Computed values

| Compound | Symmetry | System | Functional | Result |
|---|---|---|---|---|
| Bi₄PbS₇ | Cm | (010)-oriented surface | r2SCAN+rVV10 | surface formation energy 0.60 J m⁻² |
| AuBaGe₃Sr | Fmmm | neutral gold vacancy | r²SCAN | ΔM_tot per vacancy 0.00 Bohr magnetons |
| TiCu3Al | P21/m | - | r²SCAN | Wulff-shape surface energy Σγ_hkl A_hkl/ΣA_hkl 1.728 J m⁻²; surface area fraction of the dominant form on the equilibrium crystal shape 14 %; Wulff shape flatness 1.1; elongation of the equilibrium crystal shape 1.05; sphericity of the equilibrium crystal shape 0.95; energy of formation for a particle 5 nanometres in size 0.001 eV/atom |
| MnNiAs | F-43m | - | r²SCAN | energy cost of the most favourable interchange of two atoms of different species 1.59 eV |
| CoNdSi₂ | Cmcm | (100)-oriented surface, no spin | r²SCAN | work function φ 3.96 eV |
| HgSTe₂Zn₂ | Cmc2₁ | - | r2SCAN+rVV10 | magnetization M 0.00 Bohr magnetons per atom |
| O₅SiV₂ | Fddd | - | r²SCAN | largest atomic magnetic moment 1.43 Bohr magnetons; net magnetization 0.00 T; energy advantage of parallel spin alignment over the best alternative arrangement -73 meV per magnetic atom |
| SSeZn₂ | P3m1 | - | r2SCAN+rVV10 | calculated volume deformation potential aV of the bandgap -3.92 eV; pressure coefficient of the energy gap (dE_g/dp) 53.3 meV per GPa; calculated volume deformation potential of the minimum direct band gap -3.92 eV |
| O₅₄SnZr₂₆ | R3̄m | - | r²SCAN | formation energy -3.62 eV/atom |
| Co7PdSi16 | Fm-3m | (110) surface, no spin | r²SCAN | surface formation energy 1.80 J m⁻² |
| La₂PbS₄ | I4̄2d | (211)-oriented surface | r2SCAN+rVV10 | surface formation energy 0.80 J m⁻² |
| Ge₂Na₂O₇Zr | P1̄ | - | r²SCAN | formation energy -2.38 eV/atom |
| Mg2Sn2As3P | C2 | interstitial H | r2SCAN+rVV10 | excess volume of the cell with one added H atom over the pristine cell 10.9 Å^3 |
| Li₂MnN₂ | Ibam | - | r²SCAN | Wulff-shape surface energy Σγ_hkl A_hkl/ΣA_hkl 0.92 J m⁻²; surface area fraction of the dominant form on the equilibrium crystal shape 47 %; Wulff shape flatness 1.15; elongation of the equilibrium crystal shape 1.6; sphericity of the equilibrium crystal shape 0.88; energy of formation for a particle 5 nanometres in size -0.560 eV/atom |
| CrB-type PtZr | - | temperature: 1200 | PET-MAD | spread in axial thermal expansivity (largest minus smallest) from 300 to 1200 K, by molecular dynamics with a foundation-model potential 11.6 ×10⁻⁶ K⁻¹ |
| BaFe₂Si₂ | I4/mmm | - | r²SCAN | largest atomic magnetic moment 2.19 Bohr magnetons; net magnetization 0.00 T; magnitude of the spin polarization at the Fermi level 0.00 %; energy advantage of parallel spin alignment over the best alternative arrangement -70 meV per magnetic atom |
| Au₃Sb₄Tm₃ | I4̄3d | - | the study of doping limits (r2SCAN, against HSE06's band edges) | depth of the n-type pinning level below the bottom of the conduction band -0.02 eV; p-type pinning energy relative to the VBM -0.22 eV |
| Sc₁₀Se₁₉ | P4₂/n | - | r2SCANh | calculated energy band gap 0.52 eV |
| AgF₄₈In₇Nb₈ | R3̄ | - | r²SCAN | mass density 3.55 g cm⁻³; energy relative to competing phases 33 meV per atom; atomisation energy per atom 4.73 eV/atom |
| HNiO₂ | Cm | - | r2SCAN+U | largest atomic magnetic moment 1.01 Bohr magnetons; net magnetization 0.35 T; energy advantage of parallel spin alignment over the best alternative arrangement 3 meV per magnetic atom |
| Mg3Cd2Te5 | R3m | - | r2SCAN+rVV10 | formation energy -0.82 eV/atom |
| Au₃Ba₈O₁₆Sr₂W | P4̄m2 | - | r²SCAN | mass density 7.28 g cm⁻³; energy relative to competing phases 229 meV per atom; atomisation energy per atom 4.99 eV/atom |
| H₄I₃NPb | Pnma | - | r2SCAN+rVV10 | mass density 4.79 g cm⁻³; energy relative to competing phases 2 meV per atom; atomisation energy per atom 2.98 eV/atom |
| Lu₂Pt | Pnma | - | r2SCAN+rVV10 | formation energy -1.04 eV/atom |
| Ga8Ge3SbBr32 | C2/m | - | HSE | calculated energy band gap 1.70 eV |
| inverse spinel Zn2SnO4 | Imma | interstitial H | the study of a defect (r2SCAN, against HSE06's band edges) | ΔHf of the defect at EF = E_VBM + Eg/2 in its most favorable growth limit 0.04 eV |
| ZrPdAs | Pmmn | (001) surface | r²SCAN | surface formation energy 1.43 J m⁻² |
| NiPrSi₂ | Cmcm | (131)-oriented surface | RPBE | adsorption energy of atomic hydrogen at the GGA-RPBE level -0.13 eV; adsorption energy of atomic sulfur at the GGA-RPBE level -1.85 eV; RPBE adsorption energy difference E_ads(H) − E_ads(S) 1.71 eV |
| Ba₂Se₄Ti | P2₁/m | - | HSEsol | V/N 30.4 A^3/atom |
| HgLa₅Te₄ | I4/m | - | r2SCAN+rVV10 | formation energy -1.60 eV/atom |
| CdC₅N₄H₅Cl₃ | P2₁/c | - | r2SCAN+rVV10 | mass density 2.37 g cm⁻³; energy relative to competing phases 219 meV per atom; atomisation energy per atom 4.45 eV/atom |
| AgCs₃Te₂ | R3̄c | - | DD-r2SCANH with spin-orbit coupling | excess of the smallest direct bandgap over the fundamental bandgap at the DD-r2SCANH level 0.00 eV |